First-principles data

Crystal & System & Theory & Remark & Electron affinity (from the bulk band edge, polarization's positive face) [eV] & Electron affinity (from the bulk band edge, polarization's negative face) [eV] \\
\hline
freestanding Hf0.5Zr0.5O2 membrane with (100) faces and 4 cation layers, derived from the polar oIII polymorph (Pca2_1) & polar c axis, layer-by-layer Hf/Zr ordering, 2 adsorbed H2O per face per 26 Å² surface unit cell & r2SCAN+rVV10 & not checked against measurements; sensitive to the arrangement of H; the k-mesh can miss a band edge & 1.58 & 1.89 \\